First-principles data

## orthorhombic Mn3Co3Ga2(010) in No. 47, terminated by Co2Ga2 over Mn3Co
r²SCAN results
E_vac − E_F: 4.23 eV

## orthorhombic La3Cu(021) in No. 63, terminated by La over LaCu
r²SCAN results
E_vac − E_F: 3.02 eV

## tetragonal La2MgCu2(100) in No. 127, terminated by Mg over Cu
r²SCAN results
E_vac − E_F: 3.38 eV

## Y6Ge2Te3S in C2/m, (001) surface, ending in S over Y
r²SCAN+rVV10 results
E_vac − E_F: 3.81 eV

## Nd2AlGe6 in C2/m, (001) surface, ending in 4 Ge over Al
r²SCAN results
E_vac − E_F: 4.90 eV

## hexagonal TiCoGe(10-10) in No. 189, terminated by Co over Ge
r²SCAN results
E_vac − E_F: 4.24 eV

## tetragonal BaPtZnSn2(100) in No. 129, terminated by BaPtZnSn2 over BaPtZnSn2
r²SCAN results
E_vac − E_F: 3.64 eV

## V6MnGa in Pm-3, (110) surface, ending in 2 V over 2 V and MnGa
r²SCAN results
E_vac − E_F: 4.15 eV